Simulation summary

At the revTPSS level, SiMoN2 in P4/mmm shows a density of states within about 0.2 eV of the Fermi level of 0.554 states/eV per atom and a mean Fermi velocity of 5.966 10⁵ m/s. According to DFT-PBEsol, NbZrO4 in P-4m2 has a density of states within about 0.2 eV of the Fermi level of 0.634 states/eV per atom. At the DFT (LDA) level, PdNi3SiGe3 in Pm, no. 6 shows a density of states within about 0.2 eV of the Fermi level of 0.311 states/eV per atom. According to DFT-PBE, HgPtAs in P4/nmm, no. 129 (pressure: 1.5 GPa) (remark: doubtful) has a density of states within about 0.2 eV of the Fermi level of 0.463 states/eV per atom.